Computed values

short-circuited CoSi2(111)/Al0.67Sc0.33N(0001)/CoSi2(111) capacitor with a wurtzite film and Si-terminated electrodes, 8 cation planes thick, ordered alloy with zigzag chains of the rarer cation, fluorite-type CoSi2 strained to fit the film, abrupt single-domain model, polarized from bottom to top, with one N vacancy in the outermost layer at the top interface, one per 83 Å², neutral cell
functional: r²SCAN+rVV10
remark: not checked against measurements; an electrode reconstructed
vacancy formation energy (relative to N2 at 0 K, uncorrected): 3.79 eV
number of electrons that the defect gives the bottom electrode's own atoms (Bader): 0.00
number of electrons that the defect gives the top electrode's own atoms (Bader): 0.91

short-circuited TiN(111)/Al0.67Sc0.33N(0001)/TiN(111) capacitor with a wurtzite film and Ti-terminated electrodes, 8 cation planes thick, ordered alloy with zigzag chains of the rarer cation, rock-salt TiN strained to fit the film, abrupt single-domain model, polarized from bottom to top, with one N vacancy in the layer of cation plane 4 from the bottom, one per 55 Å², neutral cell
functional: PBEsol on r²SCAN+rVV10 geometries
remark: not checked against measurements; the electrode is strained by up to 5.6%
vacancy formation energy (relative to N2 at 0 K, uncorrected): 4.41 eV

short-circuited Ru(0001)/ZrO2(111)/Ru(0001) capacitor with a polar Pca2_1 film, 6 cation planes thick, hcp Ru strained to fit the film, abrupt single-domain model, polarization counted from cubic fluorite, polarized from bottom to top, with one O vacancy just under cation plane 3 from the bottom (by its place in the cubic fluorite), on a site that is threefold in the bulk, one per 46 Å², neutral cell
functional: RPBE on r²SCAN+rVV10 geometries
remark: not checked against measurements; includes a change in the film far from the defect
vacancy formation energy (relative to O2 at 0 K, uncorrected): 5.30 eV

short-circuited IrO2(101)/AlN(0001)/IrO2(101) capacitor with a wurtzite film and O-terminated electrodes, 8 cation planes thick, rutile IrO2 strained to fit the film, single domain, polarized from bottom to top, with one N vacancy in the outermost layer at the bottom interface, one per 50 Å², neutral cell
functional: RPBE on r²SCAN+rVV10 geometries
remark: not checked against measurements; an electrode reconstructed
vacancy formation energy (relative to N2 at 0 K, uncorrected): -0.41 eV

short-circuited WSi2(110)/wurtzite AlN(0001)/WSi2(110) capacitor, 8 cation planes thick, tetragonal WSi2 strained to fit the film, abrupt single-domain model, polarized from bottom to top, with one N vacancy in the outermost layer at the bottom interface, one per 75 Å², neutral cell
functional: r²SCAN+rVV10
remark: not checked against measurements; an electrode reconstructed
vacancy formation energy (relative to N2 at 0 K, uncorrected): 3.42 eV
number of electrons that the defect gives the bottom electrode's own atoms (Bader): 1.94
number of electrons that the defect gives the top electrode's own atoms (Bader): 0.02

short-circuited Al(111)/wurtzite Al0.67Sc0.33N(0001)/Al(111) capacitor, 8 cation planes thick, ordered alloy with zigzag chains of the rarer cation, fcc Al strained to fit the film, abrupt single-domain model, polarized from bottom to top, with one N vacancy in the layer of cation plane 5 from the bottom, one per 55 Å², neutral cell
functional: LDA on r²SCAN+rVV10 geometries
remark: not checked against measurements; an electrode reconstructed
vacancy formation energy (relative to N2 at 0 K, uncorrected): 4.86 eV

short-circuited Al(111)/wurtzite AlN(0001)/Al(111) capacitor, 8 cation planes thick, fcc Al strained to fit the film, abrupt single-domain model, polarized from bottom to top, with one N vacancy in the outermost layer at the bottom interface, one per 58 Å², neutral cell
functional: RPBE on r²SCAN+rVV10 geometries
remark: not checked against measurements; an electrode reconstructed
vacancy formation energy (relative to N2 at 0 K, uncorrected): 3.07 eV

short-circuited Mo(110)/wurtzite Al0.67Sc0.33N(0001)/Mo(110) capacitor, 8 cation planes thick, ordered alloy with zigzag chains of the rarer cation, bcc Mo strained to fit the film, abrupt single-domain model, polarized from bottom to top, with one N vacancy in the outermost layer at the bottom interface, one per 83 Å², neutral cell
functional: LDA on r²SCAN+rVV10 geometries
remark: not checked against measurements
vacancy formation energy (relative to N2 at 0 K, uncorrected): 2.64 eV